First-principles data

According to DLPNO-CCSD(T)/CBS//B3LYP-D4 plus ωB97M-V/SMD solvation, the aqueous oxidation of the Si-Si bond of SiF3-SiH2PH2 (a cluster model of phosphorus-doped silicon) by HO2⁻ (3 extra explicit H2O, [etchant] = 1 M, multistep oxidation pathway) (remark: this method missed its lab check) has a Gibbs free energy of activation ΔG‡ at 25 °C for the greatest climb from the reactants or any previously reached minimum of 22.5 kJ/mol and a common logarithm of the transition-state theory (TST) rate per bond per second in 1 molar etchant at 25 °C of 8.8.

According to transition-state theory on RPBE with PBEsol's prefactor, an isolated Nb adatom at the A step of stepped Pd(111) (square microfacet) (remark: the same calculation in r2SCAN+rVV10 missed its lab check on barriers; the adatom is metastable, as it's lower once it enters or rearranges the surface; the program warned about an electronic state; the slab's magnetism may be an artefact; the prefactor is assumed, and may be tenfold off) has a rate constant k(25 °C) per path for descent of the step by the exchange mechanism of 7.6e+07 s⁻¹, a rate constant k(100 °C) per path for descent of the step by the exchange mechanism of 6.8e+08 s⁻¹, a rate constant k(250 °C) per path for descent of the step by the exchange mechanism of 8.3e+09 s⁻¹ and a rate constant k(400 °C) per path for descent of the step by the exchange mechanism of 3.3e+10 s⁻¹.